Relaxed structures from a DFT study of Hf on Si's site near the interface of Hf0.5Zr0.5O2/SiO2 on Si(001)

They can include metastable forms and reference structures, such as a clean host or a free molecule. Learned potentials proposed many of the starting structures, and made any amorphous part.

A periodic cell (H4Hf18O130Si121Zr16), relaxed in HSE06:
289
Lattice="10.8885 0 0 0 10.8885 0 1.0861 -0.355 38.0228" pbc="T T T"
O 2.881 2.739 0.179
O 8.343 8.127 0.222
Si 4.059 3.863 0.291
Si 9.493 9.274 0.258
Si 1.624 1.74 0.447
Si 2.034 7.062 0.37
Si 4.128 9.403 0.421
Si 7.23 6.983 0.509
Si 7.538 1.817 0.587
Si 9.21 3.595 0.626
Si 0.279 8.169 1.543
Si 2.867 0.071 1.632
Si 8.527 0.038 1.713
Si 5.708 2.81 1.667
Si 3.066 5.486 1.718
Si 5.666 8.22 1.745
Si 8.345 5.409 1.813
Si 0.136 2.791 1.869
Si 4.308 1.409 2.986
Si 9.823 6.826 3.002
Si 1.562 9.556 3.004
Si 7.071 9.603 3.043
Si 1.598 4.193 3.074
Si 4.377 6.832 3.129
Si 9.817 1.321 3.199
Si 6.959 4.135 3.169
Si 5.676 0.066 4.383
Si 8.389 2.743 4.441
Si 2.969 2.78 4.379
Si 0.259 5.531 4.442
Si 2.954 8.226 4.385
Si 8.445 8.206 4.367
Si 0.299 -0.015 4.497
Si 5.685 5.509 4.539
Si 1.647 1.417 5.788
Si 7.021 1.406 5.785
Si 4.29 4.129 5.806
Si 9.776 4.135 5.771
Si 1.611 6.892 5.783
Si 7.1 6.883 5.804
Si 9.775 9.541 5.795
Si 4.328 9.588 5.758
Si 8.411 0.05 7.112
Si 0.261 2.782 7.13
Si 5.681 2.782 7.137
Si 2.957 5.53 7.136
Si 5.71 8.247 7.134
Si 3.002 0.072 7.154
Si 8.442 5.502 7.158
Si 0.255 8.213 7.161
Si 4.357 1.439 8.525
Si 9.762 1.42 8.474
Si 7.047 4.139 8.489
Si 1.609 4.175 8.487
Si 4.342 6.876 8.491
Si 9.795 6.864 8.531
Si 1.62 9.591 8.492
Si 7.075 9.607 8.5
Si 11.117 0.051 9.821
Si 8.396 2.772 9.849
Si 3.003 2.855 9.836
Si 5.703 5.511 9.847
Si 5.75 0.096 9.864
Si 11.15 5.504 9.881
Si 8.427 8.245 9.866
Si 3.006 8.259 9.857
Si 1.605 1.462 11.079
Si 9.736 4.147 11.193
Si 1.641 6.89 11.204
Si 7.05 6.88 11.199
Si 4.407 9.627 11.2
Si 9.766 9.614 11.249
Si 7.072 1.438 11.291
Si 4.376 4.178 11.264
Si 3.04 0.208 12.407
Si 11.101 2.729 12.453
Si 8.395 5.53 12.562
Si 3.028 5.591 12.588
Si 5.75 8.253 12.595
Si 11.17 8.251 12.555
Si 8.4 0.048 12.678
Si 5.733 2.822 12.671
Si 1.585 4.133 13.7
Si 1.737 9.696 13.698
Si 9.787 6.89 13.901
Si 9.811 1.411 13.966
Si 4.322 1.453 13.978
Si 7.076 4.214 14.045
Si 4.338 6.991 14.013
Si 7.071 9.56 14.099
Si 0.625 0.26 15.122
Si 2.633 2.654 15.139
Si 11.003 5.278 15.059
Si 3.405 8.882 15.116
Si 5.19 10.503 15.182
Si 8.778 3.081 15.251
Si 5.906 5.858 15.332
Si 8.29 7.93 15.403
O 1.612 1.468 15.593
O 9.933 4.17 15.671
O 7.109 6.87 15.781
H 0.916 5.891 16.141
O 2.868 3.506 16.51
O 11.302 10.291 16.505
H 5.46 -0.033 16.605
O 8.23 2.439 16.647
O 2.698 8.795 16.613
O 5.143 5.487 16.728
O 9.031 8.219 16.85
Si 1.444 9.427 17.424
O 10.063 5.987 17.906
Si 9.952 7.608 18.035
O 0.576 8.191 17.99
Si 2.564 3.536 18.097
O 6.599 3.862 18.089
Si 7.912 2.931 18.154
Si 5.34 4.865 18.201
O 1.109 4.221 18.462
O 2.54 2.028 18.637
O 2.034 10.322 18.629
O 9.303 3.604 18.733
O 3.89 4.288 18.692
Si 10.487 4.727 18.832
O 7.433 1.688 19.03
O 5.828 5.935 19.323
Si 1.995 0.793 19.509
O 9.453 7.903 19.546
O 11.328 1.094 19.881
O 6.423 10.245 19.867
Si 7.365 0.637 20.247
O 8.93 0.2 20.426
O 10.477 5.272 20.402
O 2.871 0.636 20.836
Si 6.38 5.645 20.828
Si 10.223 0.92 21.023
O 7.714 4.764 20.972
Hf 10.297 7.279 21.195
Hf 5.681 9.114 21.272
O 6.631 7.175 21.422
O 3.904 8.207 21.466
O 6.832 1.262 21.624
O 5.228 4.8 21.588
O 2.827 5.821 21.676
O 9.927 2.351 21.79
O 1.231 7.88 21.816
Zr 9.369 4.299 22.024
O 3.011 3.219 22.192
Si 3.785 4.62 22.231
Si 2.752 7.351 22.19
O 10.754 0.141 22.33
O 9.641 8.633 22.473
O 9.181 6.288 22.617
O 7.129 9.514 22.623
O 4.814 10.449 22.609
Hf 3.152 1.038 22.735
O 11.236 4.75 23.085
Zr 7.669 7.682 23.269
O 2.333 10.004 23.301
Zr 11.32 9.348 23.449
Hf 6.527 0.606 23.517
O 1.477 1.855 23.504
O 4.869 1.886 23.714
O 2.965 7.478 23.823
Hf 10.339 1.618 23.925
O 3.765 4.834 23.868
O 8.307 1.597 23.972
O 9.089 4.054 24.039
O 6.74 5.001 24.031
O 5.665 7.604 24.034
Hf 1.819 3.818 24.142
Zr 4.172 9.226 24.244
Zr 10.219 5.863 24.736
O 11.284 7.722 24.695
O 10.627 -0.178 24.851
Hf 5.238 5.831 25.035
O 8.576 7.422 24.976
O 6.011 10.04 24.999
Zr 7.438 3.396 25.071
O 3.54 0.237 25.17
O 11.058 2.946 25.306
O 1.225 5.409 25.431
O 6.543 1.516 25.592
Zr 4.493 2.094 25.763
O 2.687 2.955 25.848
O 5.53 3.91 26.009
Hf 2.026 7.205 26.01
O 3.551 8.678 26.099
O 3.682 6.002 26.444
O 6.614 6.254 26.538
O 8.567 9.71 26.603
O 9.684 5.907 26.655
Zr 6.742 10.594 26.817
O 1.159 9.061 26.924
Hf 10.451 10.415 26.918
O 1.424 0.724 27.027
O 7.923 3.646 26.988
Hf 8.223 7.521 26.975
Zr 2.952 10.39 27.023
O 9.902 1.44 27.138
Hf 0.908 2.664 27.184
O 4.679 0.77 27.414
O 6.482 8.755 27.687
Zr 6.478 4.818 28.004
O 1.797 6.775 28.047
O 9.911 7.833 28.148
O 7.238 1.063 28.273
O 2.254 3.679 28.335
O 10.374 3.851 28.268
Hf 8.841 2.451 28.483
Zr 3.318 5.426 28.471
O 4.889 3.576 28.568
O 8.007 6.066 28.687
Hf 9.948 5.78 28.837
O 5.132 6.341 28.921
O 2.736 9.574 28.968
O 10.565 10.266 28.971
Zr 11.677 8.44 29.053
Zr 5.572 1.783 29.306
O 0.886 1.825 29.501
O 7.28 3.397 29.52
Hf 5.71 8.268 29.495
O 5.338 10.399 29.757
O 3.686 1.421 29.98
O 11.066 6.873 30.205
Hf 2.353 2.936 30.256
O 9.226 1.805 30.373
O 2.828 5.067 30.381
O 7.331 8.166 30.475
Hf 3.53 10.286 30.624
Zr 10.867 0.443 30.696
O 9.559 4.587 30.834
O 4.374 8.42 31.014
O 0.912 9.304 30.969
O 5.847 2.411 31.355
Zr 7.915 3.188 31.511
O 1.947 0.778 31.73
O 1.077 3.635 31.751
Si 7.71 8.377 32.027
O 3.537 3.369 32.094
Si 10.596 4.442 32.053
O 7.084 4.894 32.192
Hf 11.166 7.81 32.225
O 9.176 7.825 32.262
O 9.886 0.076 32.417
O 2.404 7.175 32.362
O 7.478 9.923 32.418
Zr 2.526 5.152 32.529
Si 4.822 2.563 32.611
O 11.236 5.767 32.698
O 7.817 1.674 32.764
O 3.236 9.806 32.822
O 6.523 7.565 32.874
O 4.232 1.112 33.037
Si 8.411 0.21 33.052
Si 2.744 0.433 33.119
O 4.752 5.925 33.056
Hf 4.072 7.918 33.065
O 9.798 3.551 33.182
Si 6.397 5.914 33.205
O 5.42 3.294 33.941
O 11.197 8.671 34.013
O 1.928 0.743 34.443
O 2.444 5.2 34.494
O 7.204 5.812 34.619
O 8.246 0.034 34.673
Si 10.004 3.41 34.837
O 3.422 7.607 34.919
O 11.525 2.857 35.199
O 9.276 7.437 35.343
O 3.491 2.519 35.448
O 8.815 2.475 35.359
O 9.641 4.879 35.393
Si 5.115 2.782 35.472
Si 2.453 6.444 35.529
Si 10.769 8.113 35.452
O 6.21 1.568 35.625
Si 1.968 1.925 35.56
Si 8.502 6.036 35.579
Si 7.817 1.23 35.67
O 11.835 6.96 35.831
O 5.449 3.799 36.706
O 10.828 9.21 36.681
O 1.892 1.252 37.032
O 2.895 5.901 36.998
O 7.892 5.998 37.084
O 8.158 0.801 37.18
H 5.856 9.623 37.233
H 10.777 3.667 37.32
O 4.132 7.916 37.972

A periodic cell (H4Hf18O130Si121Zr16, charge -1, net moment 1 μB), relaxed in HSE06:
289
Lattice="10.8885 0 0 0 10.8885 0 1.0861 -0.355 38.0228" pbc="T T T"
O 2.879 2.735 0.162
O 8.343 8.12 0.207
Si 4.056 3.859 0.308
Si 9.49 9.27 0.276
Si 2.033 7.063 0.392
Si 4.127 9.399 0.445
Si 1.626 1.737 0.463
Si 7.23 6.982 0.526
Si 7.535 1.814 0.611
Si 9.205 3.589 0.648
Si 0.276 8.167 1.562
Si 8.524 0.032 1.732
Si 2.864 0.068 1.65
Si 5.702 2.808 1.685
Si 3.063 5.482 1.736
Si 8.341 5.407 1.83
Si 5.666 8.216 1.765
Si 0.136 2.786 1.884
Si 4.303 1.408 3.008
Si 9.819 6.824 3.022
Si 1.558 9.556 3.023
Si 1.595 4.189 3.094
Si 4.375 6.828 3.149
Si 7.069 9.599 3.067
Si 9.816 1.315 3.217
Si 6.953 4.136 3.188
Si 5.673 0.064 4.4
Si 8.385 2.74 4.45
Si 2.966 2.779 4.398
Si 2.951 8.225 4.398
Si 8.444 8.203 4.386
Si 0.297 -0.018 4.515
Si 0.255 5.529 4.458
Si 5.681 5.507 4.558
Si 1.645 1.415 5.806
Si 7.02 1.406 5.798
Si 4.287 4.125 5.824
Si 9.77 4.132 5.784
Si 1.609 6.891 5.796
Si 7.098 6.882 5.822
Si 9.774 9.537 5.814
Si 4.323 9.585 5.773
Si 8.409 0.049 7.116
Si 0.256 2.781 7.135
Si 5.679 2.778 7.144
Si 2.954 5.53 7.143
Si 5.706 8.247 7.141
Si 3 0.069 7.163
Si 8.44 5.498 7.165
Si 0.254 8.209 7.17
Si 4.354 1.437 8.533
Si 9.757 1.421 8.479
Si 7.044 4.136 8.495
Si 1.603 4.175 8.491
Si 4.337 6.877 8.497
Si 9.792 6.861 8.538
Si 1.619 9.587 8.5
Si 7.072 9.607 8.504
Si 11.113 0.051 9.812
Si 8.394 2.772 9.843
Si 2.998 2.855 9.827
Si 5.699 5.51 9.839
Si 5.747 0.093 9.86
Si 11.147 5.502 9.877
Si 8.424 8.245 9.857
Si 3.006 8.258 9.854
Si 1.601 1.462 11.069
Si 9.732 4.145 11.187
Si 1.639 6.889 11.198
Si 7.049 6.879 11.188
Si 4.407 9.622 11.198
Si 9.761 9.616 11.24
Si 7.07 1.437 11.284
Si 4.373 4.176 11.255
Si 3.037 0.209 12.384
Si 11.097 2.725 12.434
Si 8.392 5.53 12.539
Si 11.166 8.254 12.537
Si 3.027 5.589 12.573
Si 5.749 8.247 12.577
Si 8.398 0.047 12.663
Si 5.728 2.822 12.653
Si 1.58 4.128 13.682
Si 1.734 9.7 13.681
Si 9.782 6.891 13.88
Si 9.808 1.413 13.952
Si 4.314 1.454 13.957
Si 7.074 4.216 14.023
Si 4.335 6.992 13.997
Si 7.068 9.557 14.079
Si 10.996 5.277 15.032
Si 0.624 0.265 15.101
Si 2.628 2.651 15.117
Si 3.403 8.883 15.091
Si 8.776 3.089 15.227
Si 5.184 10.501 15.152
Si 5.91 5.86 15.306
Si 8.286 7.929 15.378
O 1.609 1.469 15.596
O 9.928 4.176 15.671
O 7.109 6.868 15.78
H 0.905 5.892 16.119
O 2.873 3.498 16.5
O 11.298 10.296 16.494
H 5.456 -0.034 16.577
O 8.226 2.456 16.637
O 2.695 8.794 16.599
O 5.157 5.476 16.715
O 9.028 8.22 16.838
Si 1.444 9.431 17.4
O 10.065 5.994 17.909
Si 9.95 7.617 18.017
O 0.573 8.205 17.994
Si 7.917 2.935 18.142
Si 2.568 3.539 18.079
O 6.597 3.859 18.123
Si 5.34 4.868 18.188
O 1.113 4.223 18.46
O 2.545 2.039 18.648
O 2.035 10.325 18.616
O 9.305 3.609 18.74
O 3.888 4.297 18.685
Si 10.492 4.73 18.819
O 7.456 1.684 19.025
O 5.822 5.943 19.318
Si 1.994 0.793 19.494
O 9.45 7.906 19.538
O 11.327 1.093 19.878
O 6.424 10.25 19.869
Si 7.37 0.641 20.241
O 8.93 0.192 20.439
O 10.481 5.276 20.399
O 2.864 0.631 20.831
Si 6.378 5.649 20.816
Si 10.227 0.919 21.02
O 7.713 4.77 20.975
Hf 10.298 7.283 21.175
Hf 5.683 9.113 21.266
O 6.633 7.178 21.418
O 3.906 8.209 21.477
O 6.834 1.266 21.621
O 5.23 4.806 21.587
O 2.825 5.822 21.678
O 9.929 2.349 21.791
O 1.232 7.883 21.815
Zr 9.374 4.302 22.007
O 3.014 3.219 22.19
Si 3.787 4.621 22.227
Si 2.751 7.351 22.192
O 10.761 0.142 22.329
O 9.642 8.633 22.47
O 9.187 6.29 22.61
O 7.129 9.516 22.619
O 4.816 10.45 22.605
Hf 3.152 1.037 22.722
O 11.241 4.746 23.086
Zr 7.678 7.686 23.258
O 2.336 10.004 23.301
Zr 11.32 9.347 23.444
Hf 6.528 0.607 23.51
O 1.482 1.855 23.504
O 4.869 1.884 23.712
O 2.963 7.477 23.826
Hf 10.342 1.62 23.919
O 3.768 4.834 23.866
O 8.31 1.593 23.972
O 9.091 4.053 24.029
O 6.738 4.993 24.032
O 5.668 7.602 24.032
Hf 1.823 3.816 24.14
Zr 4.175 9.226 24.24
Zr 10.222 5.862 24.729
O 11.285 7.722 24.695
O 10.63 -0.177 24.849
Hf 5.24 5.831 25.032
O 8.575 7.42 24.971
O 6.013 10.041 24.997
Zr 7.444 3.395 25.068
O 3.544 0.234 25.173
O 11.06 2.944 25.305
O 1.227 5.408 25.429
O 6.545 1.517 25.59
Zr 4.495 2.092 25.759
O 2.69 2.954 25.848
O 5.532 3.909 26.013
Hf 2.029 7.204 26.007
O 3.554 8.676 26.097
O 3.685 6.001 26.441
O 6.616 6.255 26.536
O 9.686 5.907 26.649
O 8.57 9.71 26.601
Zr 6.745 10.595 26.814
O 1.163 9.061 26.924
Hf 10.456 10.415 26.916
O 1.428 0.724 27.027
O 7.927 3.646 26.987
Hf 8.226 7.519 26.971
Zr 2.956 10.387 27.024
O 9.905 1.44 27.141
Hf 0.912 2.663 27.184
O 4.683 0.77 27.414
O 6.483 8.758 27.687
Zr 6.479 4.816 28.002
O 1.802 6.777 28.047
O 9.914 7.833 28.144
O 7.24 1.065 28.272
O 2.256 3.679 28.336
O 10.377 3.853 28.267
Hf 8.843 2.451 28.486
Zr 3.321 5.426 28.474
O 4.892 3.578 28.571
O 8.01 6.067 28.684
Hf 9.951 5.782 28.837
O 5.135 6.343 28.92
O 2.739 9.576 28.971
O 10.568 10.266 28.971
Zr 11.679 8.44 29.056
Zr 5.575 1.784 29.311
O 0.889 1.826 29.502
O 7.284 3.4 29.52
Hf 5.711 8.271 29.497
O 5.343 10.405 29.761
O 3.687 1.423 29.978
O 11.069 6.872 30.202
Hf 2.354 2.939 30.26
O 9.229 1.805 30.372
O 2.83 5.067 30.38
O 7.331 8.168 30.478
Hf 3.533 10.289 30.63
Zr 10.87 0.443 30.699
O 9.563 4.588 30.835
O 4.377 8.423 31.015
O 0.911 9.304 30.971
O 5.847 2.417 31.357
Zr 7.918 3.191 31.517
O 1.949 0.779 31.73
O 1.078 3.636 31.754
Si 7.712 8.376 32.03
O 3.539 3.371 32.097
Si 10.597 4.443 32.058
O 7.084 4.896 32.194
Hf 11.169 7.813 32.239
O 9.179 7.823 32.256
O 9.887 0.079 32.418
O 2.406 7.176 32.364
O 7.483 9.921 32.422
Zr 2.528 5.152 32.541
Si 4.824 2.565 32.618
O 11.239 5.769 32.7
O 7.817 1.672 32.756
O 3.234 9.806 32.822
O 6.526 7.564 32.877
O 4.234 1.109 33.027
Si 8.412 0.211 33.059
Si 2.744 0.435 33.123
O 4.754 5.927 33.058
Hf 4.072 7.918 33.074
O 9.796 3.553 33.184
Si 6.4 5.913 33.213
O 5.421 3.293 33.947
O 11.19 8.676 34.018
O 1.928 0.744 34.444
O 2.45 5.206 34.498
O 7.204 5.812 34.624
O 8.245 0.038 34.677
Si 10.004 3.41 34.846
O 3.421 7.609 34.92
O 11.525 2.856 35.195
O 9.273 7.437 35.339
O 3.489 2.519 35.437
O 8.81 2.475 35.351
O 9.64 4.882 35.392
Si 5.114 2.783 35.486
Si 2.453 6.447 35.544
Si 10.764 8.116 35.464
O 6.208 1.565 35.623
Si 1.968 1.923 35.571
Si 8.5 6.037 35.594
Si 7.817 1.231 35.685
O 11.831 6.958 35.818
O 5.45 3.798 36.713
O 10.83 9.207 36.689
O 1.895 1.249 37.036
O 2.891 5.908 37.008
O 7.89 5.997 37.093
O 8.161 0.807 37.189
H 10.757 3.651 37.332
H 5.854 9.618 37.254
O 4.133 7.912 37.977
